Simulation summary

[r²SCAN] chalcopyrite copper aluminum disulfide, electron self-trapping (remark: no self-trapped carrier was found): EST = 0.00 eV
[HSE06] CrInO4 (112) (Cmcm), terminated by O over O, O, O and Cr, from the bulk band edges: electron affinity = 5.18 eV
[r²SCAN] V2TiSe4 (20-1) (C2/m), terminated by Se over VSe: half the trace of the surface stress tensor (tensile positive) = 0.7 N/m
[r²SCAN] perovskite OsSrO3 (100) (Pnma), terminated by 2 O over Sr: work function = 4.73 eV
[r²SCAN] HfScN2 (100) (P4/mmm), terminated by half a plane of HfN over ScN: half the trace of the surface stress tensor (tensile positive) = 1.5 N/m
[HSE06] monoclinic ZrO2 (P21/c), N on O's site next to Si on Zr's site (remark: the host may rearrange around N_O–Si_Zr(+7); N_O–Si_Zr(+7) may not be converged; shallow levels aren't counted): max. stable charge state = 7 e
[RPA+ on r2SCAN's orbitals] bixbyite yttrium oxide, neutral Va_O, q=0 (remark: this method missed its lab check): E_f relative to half a free O2 molecule = 6.99 eV
[r²SCAN] SrTi(AsO4)2 (C2/m): dNN(As–O) = 1.65 Å, dNN(Ti–O) = 1.89 Å, dNN(Sr–O) = 2.58 Å